Calculated properties

formula & symmetry & theory & result \\
\hline
RuW3Ni2Co2Al8 & Fmmm & DFT (PBEsol) & formation energy -0.30 eV per atom \\
MnSi$_2$Zr$_2$ & C2/m, monoclinic & r2SCAN meta-GGA & mean distance from the Mn site to its 4 nearest neighbours 2.309 Å \\